| crystal | system | method | remark | result |
|---|---|---|---|---|
| amorphous In-Zn oxide (In:Zn = 5:1) | In atom (neighbours O at 2.12, 2.13, 2.13, 2.15 and 2.18 Å; nearest metal Zn at 2.98 Å; 4.74 Å from the defect) at an O vacancy (charge +1; the missing O was bonded to 1 In and 2 Zn; nearest metals In at 1.7 Å, Zn at 2.1 Å, Zn at 2.7 Å, In at 3.6 Å and In at 3.6 Å) | LAK on r²SCAN geometries | not checked against measurements; a learned potential made the glass; the isotropic part lacks core polarization; this form is never the stable one in HSE06 | ¹¹⁵In hyperfine tensor average (A_xx + A_yy + A_zz)/3 62.4 MHz; ¹¹⁵In hyperfine coupling tensor principal component (smallest in magnitude) 59.4 MHz; intermediate-magnitude principal value of the ¹¹⁵In hyperfine tensor 59.6 MHz; ¹¹⁵In HFCC (largest-magnitude principal component) 68.2 MHz |
| InGaZnO₄ (amorphous, low density, 5.24 g/cm³) | In atom (neighbours O at 2.05, 2.05, 2.10 and 2.10 Å; nearest metal Zn at 3.24 Å; 3.48 Å from the defect) at interstitial H (charge 0; as H on metal; nearest metals In at 2.3 Å, Ga at 3.1 Å, In at 3.1 Å, Zn at 3.2 Å and In at 3.2 Å) | LAK on r²SCAN geometries | a learned potential made the glass; the isotropic part lacks core polarization; this form is never the stable one in HSE06 | ¹¹⁵In hyperfine tensor average (A_xx + A_yy + A_zz)/3 -29.7 MHz; ¹¹⁵In hyperfine coupling tensor principal component (smallest in magnitude) -28.8 MHz; intermediate-magnitude principal value of the ¹¹⁵In hyperfine tensor -29.4 MHz; ¹¹⁵In HFCC (largest-magnitude principal component) -30.8 MHz |
| a-In–Ga–Zn–O with cation ratio In:Ga:Zn = 1:1:2 | In atom (neighbours O at 2.06, 2.22, 2.26, 2.33, 2.52 and 2.55 Å; nearest metal Zn at 2.77 Å; 2.78 Å from the defect) with the most spin in its sphere at an O vacancy (charge +1; the missing O was bonded to 2 In and 2 Zn; nearest metals Zn at 1.7 Å, In at 2.3 Å, In at 2.8 Å, Zn at 3.1 Å and Ga at 3.1 Å) | DFT (r2SCAN) | not checked against measurements; a learned potential made the glass; it may ionize in a larger cell; this method's Ga and In couplings were 30 to 70% too small in two measured radicals; the isotropic part lacks core polarization; this form is never the stable one in HSE06 | ¹¹⁵In hyperfine tensor average (A_xx + A_yy + A_zz)/3 2473 MHz; ¹¹⁵In hyperfine coupling tensor principal component (smallest in magnitude) 2427 MHz; intermediate-magnitude principal value of the ¹¹⁵In hyperfine tensor 2431 MHz; ¹¹⁵In HFCC (largest-magnitude principal component) 2559 MHz |
| a-InZnO (In:Zn = 1:1) | In atom (neighbours O at 2.15, 2.19, 2.21, 2.22, 2.36 and 2.40 Å; nearest metal In at 3.22 Å; 3.24 Å from the defect) at interstitial H (charge 0; as H on metal; nearest metals Zn at 1.7 Å, Zn at 1.9 Å, Zn at 2.5 Å, Zn at 3.1 Å and Zn at 3.1 Å) | DFT (r2SCAN) | a learned potential made the glass; the structure isn't a minimum in HSE06; this method's Ga and In couplings were 30 to 70% too small in two measured radicals; the isotropic part lacks core polarization; this form is never the stable one in HSE06 | ¹¹⁵In hyperfine tensor average (A_xx + A_yy + A_zz)/3 -20.4 MHz; ¹¹⁵In hyperfine coupling tensor principal component (smallest in magnitude) -19.9 MHz; intermediate-magnitude principal value of the ¹¹⁵In hyperfine tensor -20.2 MHz; ¹¹⁵In HFCC (largest-magnitude principal component) -21.0 MHz |
| a-In–Ga–Zn–O with cation ratio In:Ga:Zn = 2:1:1 | In atom (neighbours O at 2.04, 2.13, 2.22, 2.25 and 2.34 Å; nearest metal Zn at 3.11 Å; 4.52 Å from the defect) at an O vacancy (charge +1; the missing O was bonded to 2 In and 2 Zn; nearest metals Zn at 1.8 Å, Zn at 1.9 Å, In at 2.0 Å, In at 2.4 Å and Ga at 3.7 Å) | HSE06 on r²SCAN geometries | not checked against measurements; a learned potential made the glass; it may ionize in a larger cell; this method's Ga and In couplings were 30 to 70% too small in two measured radicals; the isotropic part lacks core polarization; this form is never the stable one in HSE06 | ¹¹⁵In hyperfine tensor average (A_xx + A_yy + A_zz)/3 327 MHz; ¹¹⁵In hyperfine coupling tensor principal component (smallest in magnitude) 321 MHz; intermediate-magnitude principal value of the ¹¹⁵In hyperfine tensor 321 MHz; ¹¹⁵In HFCC (largest-magnitude principal component) 339 MHz |
| a-In–Ga–Zn–O with cation ratio In:Ga:Zn = 2:1:2 | In atom (neighbours O at 2.05, 2.07, 2.13, 2.26, 2.27 and 2.45 Å; nearest metal Ga at 3.07 Å; 3.56 Å from the defect) at an O vacancy holding two H (charge +1; as two H on metals; the missing O was bonded to 3 In and 1 Zn; nearest metals In at 2.0 Å, Zn at 2.1 Å, In at 2.3 Å, In at 2.5 Å and Zn at 3.6 Å) | HSE06 on r²SCAN geometries | a learned potential made the glass; the structure isn't a minimum in HSE06; this method's Ga and In couplings were 30 to 70% too small in two measured radicals; the isotropic part lacks core polarization; this form is never the stable one in HSE06 | ¹¹⁵In hyperfine tensor average (A_xx + A_yy + A_zz)/3 -43.0 MHz; ¹¹⁵In hyperfine coupling tensor principal component (smallest in magnitude) -42.1 MHz; intermediate-magnitude principal value of the ¹¹⁵In hyperfine tensor -43.2 MHz; ¹¹⁵In HFCC (largest-magnitude principal component) -43.6 MHz |
| a-In–Ga–Zn–O with cation ratio In:Ga:Zn = 2:3:1 | In atom (neighbours O at 2.12, 2.13, 2.15, 2.21 and 2.24 Å; nearest metal Ga at 3.05 Å; 2.33 Å from the defect) at an O vacancy (charge +1; the missing O was bonded to 2 In and 2 Ga; nearest metals Ga at 1.9 Å, In at 2.3 Å, Ga at 2.5 Å, In at 2.8 Å and In at 3.6 Å) | DFT (r2SCAN) | not checked against measurements; a learned potential made the glass; it may ionize in a larger cell; this method's Ga and In couplings were 30 to 70% too small in two measured radicals; the isotropic part lacks core polarization; this form is never the stable one in HSE06 | ¹¹⁵In hyperfine tensor average (A_xx + A_yy + A_zz)/3 329 MHz; ¹¹⁵In hyperfine coupling tensor principal component (smallest in magnitude) 316 MHz; intermediate-magnitude principal value of the ¹¹⁵In hyperfine tensor 318 MHz; ¹¹⁵In HFCC (largest-magnitude principal component) 353 MHz |
| a-In–Ga–Zn–O with cation ratio In:Ga:Zn = 1:3:2 | In atom (neighbours O at 2.12, 2.12, 2.15, 2.18 and 2.20 Å; nearest metal Ga at 2.97 Å; 3.4 Å from the defect) at an O vacancy holding two H (charge +1; as two H on metals; the missing O was bonded to 1 In, 1 Ga and 2 Zn; nearest metals Ga at 1.7 Å, Zn at 1.9 Å, Zn at 2.3 Å, In at 2.8 Å and Zn at 3.5 Å) | LAK on r²SCAN geometries | a learned potential made the glass; the isotropic part lacks core polarization; this form is never the stable one in HSE06 | ¹¹⁵In hyperfine tensor average (A_xx + A_yy + A_zz)/3 -16.6 MHz; ¹¹⁵In hyperfine coupling tensor principal component (smallest in magnitude) -11.9 MHz; intermediate-magnitude principal value of the ¹¹⁵In hyperfine tensor -18.3 MHz; ¹¹⁵In HFCC (largest-magnitude principal component) -19.7 MHz |
| a-In–Ga–Zn–O with cation ratio In:Ga:Zn = 4:2:3 | In atom (neighbours O at 2.08, 2.12, 2.24, 2.26, 2.27 and 2.35 Å; nearest metal In at 2.89 Å; 5.55 Å from the defect) at an O vacancy holding one H (charge 0; as H on metal; the missing O was bonded to 2 In and 1 Zn; nearest metals In at 1.8 Å, Zn at 2.0 Å, In at 2.2 Å, In at 3.5 Å and Ga at 3.5 Å) | HSE06 on r²SCAN geometries | not checked against measurements; a learned potential made the glass; it may ionize in a larger cell; this method's Ga and In couplings were 30 to 70% too small in two measured radicals; the isotropic part lacks core polarization; this form is never the stable one in HSE06 | ¹¹⁵In hyperfine tensor average (A_xx + A_yy + A_zz)/3 51.3 MHz; ¹¹⁵In hyperfine coupling tensor principal component (smallest in magnitude) 48.8 MHz; intermediate-magnitude principal value of the ¹¹⁵In hyperfine tensor 49.2 MHz; ¹¹⁵In HFCC (largest-magnitude principal component) 55.8 MHz |
| a-InGaO (In:Ga = 1:2) | In atom (neighbours O at 2.11, 2.15, 2.21, 2.23, 2.24 and 2.26 Å; nearest metal Ga at 2.96 Å; 4.46 Å from the defect) at an O vacancy holding two H (charge +1; as H2; the missing O was bonded to 4 Ga; nearest metals Ga at 1.9 Å, Ga at 2.2 Å, Ga at 2.3 Å, Ga at 2.3 Å and Ga at 3.3 Å) | DFT (r2SCAN) | not checked against measurements; a learned potential made the glass; this method's Ga and In couplings were 30 to 70% too small in two measured radicals; the isotropic part lacks core polarization; this form is never the stable one in HSE06 | ¹¹⁵In hyperfine tensor average (A_xx + A_yy + A_zz)/3 38.5 MHz; ¹¹⁵In hyperfine coupling tensor principal component (smallest in magnitude) 36.6 MHz; intermediate-magnitude principal value of the ¹¹⁵In hyperfine tensor 37.0 MHz; ¹¹⁵In HFCC (largest-magnitude principal component) 41.7 MHz |
| In₂O₃ with an amorphous structure | In atom (neighbours O at 2.04, 2.10, 2.10 and 2.32 Å; nearest metal In at 3.16 Å; 1.62 Å from the defect) at an O vacancy holding one H (charge 0; as H on metal; the missing O was bonded to 3 In; nearest metals In at 1.6 Å, In at 2.1 Å, In at 2.4 Å, In at 3.1 Å and In at 3.8 Å) | LAK on r²SCAN geometries | not checked against measurements; a learned potential made the glass; the isotropic part lacks core polarization; this form is never the stable one in HSE06 | ¹¹⁵In hyperfine tensor average (A_xx + A_yy + A_zz)/3 1239 MHz; ¹¹⁵In hyperfine coupling tensor principal component (smallest in magnitude) 1183 MHz; intermediate-magnitude principal value of the ¹¹⁵In hyperfine tensor 1187 MHz; ¹¹⁵In HFCC (largest-magnitude principal component) 1345 MHz |
| amorphous In-Ga-Zn oxide (In:Ga:Zn = 1:2:1) | In atom (neighbours O at 2.08, 2.20, 2.23 and 2.31 Å; nearest metal Ga at 2.91 Å; 1.47 Å from the defect) with the most spin in its sphere at an O vacancy holding one H (charge 0; as H on metal; the missing O was bonded to 1 In and 2 Ga; nearest metals In at 1.5 Å, Ga at 1.8 Å, Zn at 2.3 Å, Ga at 2.8 Å and Zn at 3.7 Å) | LAK on r²SCAN geometries | not checked against measurements; a learned potential made the glass; the isotropic part lacks core polarization; this form is never the stable one in HSE06 | ¹¹⁵In hyperfine tensor average (A_xx + A_yy + A_zz)/3 3018 MHz; ¹¹⁵In hyperfine coupling tensor principal component (smallest in magnitude) 2929 MHz; intermediate-magnitude principal value of the ¹¹⁵In hyperfine tensor 2939 MHz; ¹¹⁵In HFCC (largest-magnitude principal component) 3185 MHz |
| a-In–Ga–Zn–O with cation ratio In:Ga:Zn = 1:3:6 | In atom (neighbours O at 2.06, 2.08, 2.14, 2.23, 2.30 and 2.32 Å; nearest metal Zn at 3.01 Å; 4.32 Å from the defect) at an O vacancy holding two H (charge +1; as two H on metals; the missing O was bonded to 4 Zn; nearest metals Zn at 1.8 Å, Zn at 2.1 Å, Zn at 2.5 Å, Zn at 2.8 Å and Ga at 3.4 Å) | LAK on r²SCAN geometries | a learned potential made the glass; the structure isn't a minimum in HSE06; the isotropic part lacks core polarization; this form is never the stable one in HSE06 | ¹¹⁵In hyperfine tensor average (A_xx + A_yy + A_zz)/3 -82.0 MHz; ¹¹⁵In hyperfine coupling tensor principal component (smallest in magnitude) -79.0 MHz; intermediate-magnitude principal value of the ¹¹⁵In hyperfine tensor -83.0 MHz; ¹¹⁵In HFCC (largest-magnitude principal component) -84.0 MHz |
| a-In–Ga–Zn–O with cation ratio In:Ga:Zn = 2:1:3 | In atom (neighbours O at 2.03, 2.10, 2.30 and 2.44 Å; nearest metal In at 2.99 Å; 1.72 Å from the defect) with the most spin in its sphere at an O vacancy holding one H (charge 0; as H on metal; the missing O was bonded to 2 In, 1 Ga and 1 Zn; nearest metals In at 1.7 Å, In at 1.8 Å, Ga at 2.5 Å, Zn at 2.6 Å and Zn at 3.2 Å) | DFT (r2SCAN) | not checked against measurements; a learned potential made the glass; this method's Ga and In couplings were 30 to 70% too small in two measured radicals; the isotropic part lacks core polarization; this form is never the stable one in HSE06 | ¹¹⁵In hyperfine tensor average (A_xx + A_yy + A_zz)/3 2145 MHz; ¹¹⁵In hyperfine coupling tensor principal component (smallest in magnitude) 2049 MHz; intermediate-magnitude principal value of the ¹¹⁵In hyperfine tensor 2056 MHz; ¹¹⁵In HFCC (largest-magnitude principal component) 2329 MHz |
| a-In–Ga–Zn–O with cation ratio In:Ga:Zn = 1:1:4 | In atom (neighbours O at 2.16, 2.17, 2.20, 2.20, 2.21 and 2.35 Å; nearest metal Ga at 3.01 Å; 4.17 Å from the defect) at an O vacancy (charge +1; the missing O was bonded to 1 In and 3 Zn; nearest metals Zn at 1.7 Å, Zn at 1.9 Å, In at 2.1 Å, Zn at 2.5 Å and Ga at 3.6 Å) | LAK on r²SCAN geometries | not checked against measurements; a learned potential made the glass; it may ionize in a larger cell; the isotropic part lacks core polarization; this form is never the stable one in HSE06 | ¹¹⁵In hyperfine tensor average (A_xx + A_yy + A_zz)/3 18.1 MHz; ¹¹⁵In hyperfine coupling tensor principal component (smallest in magnitude) 17.8 MHz; intermediate-magnitude principal value of the ¹¹⁵In hyperfine tensor 17.9 MHz; ¹¹⁵In HFCC (largest-magnitude principal component) 18.5 MHz |
| a-InGaO (In:Ga = 1:5) | In atom (neighbours O at 2.10, 2.10, 2.15, 2.24, 2.25 and 2.32 Å; nearest metal Ga at 2.92 Å; 4.6 Å from the defect) at interstitial H (charge 0; as H on metal; nearest metals Ga at 2.2 Å, In at 2.8 Å, Ga at 2.8 Å, Ga at 3.0 Å and Ga at 3.1 Å) | LAK on r²SCAN geometries | a learned potential made the glass; the structure isn't a minimum in HSE06; the isotropic part lacks core polarization; this form is never the stable one in HSE06 | ¹¹⁵In hyperfine tensor average (A_xx + A_yy + A_zz)/3 36.9 MHz; ¹¹⁵In hyperfine coupling tensor principal component (smallest in magnitude) 34.3 MHz; intermediate-magnitude principal value of the ¹¹⁵In hyperfine tensor 34.6 MHz; ¹¹⁵In HFCC (largest-magnitude principal component) 41.8 MHz |
| a-InGaO (In:Ga = 1:1) | In atom (neighbours O at 2.04, 2.05 and 2.11 Å; nearest metal Ga at 3.02 Å; 1.97 Å from the defect) at an O vacancy holding one H (charge 0; as H on metal; the missing O was bonded to 3 Ga; nearest metals Ga at 1.8 Å, In at 2.0 Å, Ga at 2.7 Å, Ga at 3.3 Å and Ga at 3.4 Å) | LAK on r²SCAN geometries | not checked against measurements; a learned potential made the glass; the isotropic part lacks core polarization; this form is never the stable one in HSE06 | ¹¹⁵In hyperfine tensor average (A_xx + A_yy + A_zz)/3 734 MHz; ¹¹⁵In hyperfine coupling tensor principal component (smallest in magnitude) 657 MHz; intermediate-magnitude principal value of the ¹¹⁵In hyperfine tensor 667 MHz; ¹¹⁵In HFCC (largest-magnitude principal component) 880 MHz |
| amorphous In-Ga oxide (In:Ga = 2:1) | In atom (neighbours O at 2.13, 2.14, 2.16, 2.19 and 2.23 Å; nearest metal Ga at 3.02 Å; 4.88 Å from the defect) at an O vacancy holding one H (charge 0; as H on metal; the missing O was bonded to 2 In and 2 Ga; nearest metals Ga at 1.9 Å, Ga at 2.1 Å, In at 2.2 Å, In at 2.6 Å and Ga at 3.4 Å) | DFT (r2SCAN) | not checked against measurements; a learned potential made the glass; it may ionize in a larger cell; this method's Ga and In couplings were 30 to 70% too small in two measured radicals; the isotropic part lacks core polarization; this form is never the stable one in HSE06 | ¹¹⁵In hyperfine tensor average (A_xx + A_yy + A_zz)/3 175 MHz; ¹¹⁵In hyperfine coupling tensor principal component (smallest in magnitude) 172 MHz; intermediate-magnitude principal value of the ¹¹⁵In hyperfine tensor 172 MHz; ¹¹⁵In HFCC (largest-magnitude principal component) 180 MHz |
| a-In–Ga–Zn–O with cation ratio In:Ga:Zn = 1:4:1 | In atom (neighbours O at 2.09, 2.09, 2.14, 2.25 and 2.41 Å; nearest metal Ga at 3.13 Å; 4.89 Å from the defect) at an O vacancy (charge +1; the missing O was bonded to 3 Ga; nearest metals Ga at 1.8 Å, Ga at 2.0 Å, Ga at 2.2 Å, Zn at 2.9 Å and Ga at 2.9 Å) | DFT (r2SCAN) | not checked against measurements; a learned potential made the glass; it may ionize in a larger cell; this method's Ga and In couplings were 30 to 70% too small in two measured radicals; the isotropic part lacks core polarization; this form is never the stable one in HSE06 | ¹¹⁵In hyperfine tensor average (A_xx + A_yy + A_zz)/3 108 MHz; ¹¹⁵In hyperfine coupling tensor principal component (smallest in magnitude) 108 MHz; intermediate-magnitude principal value of the ¹¹⁵In hyperfine tensor 108 MHz; ¹¹⁵In HFCC (largest-magnitude principal component) 109 MHz |
| amorphous In-Zn oxide (In:Zn = 2:1) | In atom (neighbours O at 2.08, 2.11 and 2.14 Å; nearest metal In at 3.39 Å; 2.0 Å from the defect) with the most spin in its sphere at an O vacancy (charge +1; the missing O was bonded to 3 In; nearest metals In at 2.0 Å, In at 2.1 Å, In at 2.9 Å, In at 3.2 Å and In at 3.7 Å) | LAK on r²SCAN geometries | not checked against measurements; a learned potential made the glass; it may ionize in a larger cell; the isotropic part lacks core polarization; this form is never the stable one in HSE06 | ¹¹⁵In hyperfine tensor average (A_xx + A_yy + A_zz)/3 4058 MHz; ¹¹⁵In hyperfine coupling tensor principal component (smallest in magnitude) 3986 MHz; intermediate-magnitude principal value of the ¹¹⁵In hyperfine tensor 3992 MHz; ¹¹⁵In HFCC (largest-magnitude principal component) 4197 MHz |
| a-InGaO (In:Ga = 3:1) | In atom (neighbours O at 2.09, 2.10, 2.12, 2.23 and 2.36 Å; nearest metal In at 3.07 Å; 4.68 Å from the defect) at an O vacancy (charge +1; the missing O was bonded to 3 In and 1 Ga; nearest metals Ga at 1.8 Å, In at 2.3 Å, In at 2.4 Å, In at 3.2 Å and In at 3.7 Å) | HSE06 on r²SCAN geometries | not checked against measurements; a learned potential made the glass; it may ionize in a larger cell; this method's Ga and In couplings were 30 to 70% too small in two measured radicals; the isotropic part lacks core polarization; this form is never the stable one in HSE06 | ¹¹⁵In hyperfine tensor average (A_xx + A_yy + A_zz)/3 129 MHz; ¹¹⁵In hyperfine coupling tensor principal component (smallest in magnitude) 125 MHz; intermediate-magnitude principal value of the ¹¹⁵In hyperfine tensor 126 MHz; ¹¹⁵In HFCC (largest-magnitude principal component) 135 MHz |
| amorphous In-Ga-Zn oxide (In:Ga:Zn = 3:1:1) | metal with the most spin at an O vacancy (charge +1) | DFT (r2SCAN) | not checked against measurements; a learned potential made the glass; this method's Ga and In couplings were 30 to 70% too small in two measured radicals; the isotropic part lacks core polarization; such forms are almost never the stable ones; some sites may ionize in a larger cell; some sites aren't minima in HSE06 | isotropic ¹¹⁵In hyperfine coupling (mean over 16 sites where that is In) 2424 MHz; lowest ¹¹⁵In Fermi contact hyperfine coupling over 16 sites where the metal in question is In 1172 MHz; maximum isotropic ¹¹⁵In hyperfine coupling constant among 16 sites where that atom is In 6395 MHz; scatter (1σ) of the isotropic ¹¹⁵In hyperfine coupling (over 16 sites where that is In) 1302 MHz; isotropic ¹¹⁵In hyperfine coupling (mean over the 12 sites where it's bonded to 4 O) 2352 MHz; isotropic ¹¹⁵In hyperfine coupling (mean over the 3 sites where it's bonded to 5 O) 1391 MHz |
| a-In–Ga–Zn–O with cation ratio In:Ga:Zn = 4:1:1 | In atom (neighbours O at 2.01, 2.06, 2.20, 2.22 and 2.36 Å; nearest metal In at 3.08 Å; 2.27 Å from the defect) at an O vacancy (charge +1; the missing O was bonded to 1 In, 1 Ga and 2 Zn; nearest metals Ga at 1.8 Å, In at 2.3 Å, Zn at 2.3 Å, Zn at 2.5 Å and Zn at 3.4 Å) | DFT (r2SCAN) | not checked against measurements; a learned potential made the glass; it may ionize in a larger cell; this method's Ga and In couplings were 30 to 70% too small in two measured radicals; the isotropic part lacks core polarization; this form is never the stable one in HSE06 | ¹¹⁵In hyperfine tensor average (A_xx + A_yy + A_zz)/3 221 MHz; ¹¹⁵In hyperfine coupling tensor principal component (smallest in magnitude) 199 MHz; intermediate-magnitude principal value of the ¹¹⁵In hyperfine tensor 203 MHz; ¹¹⁵In HFCC (largest-magnitude principal component) 260 MHz |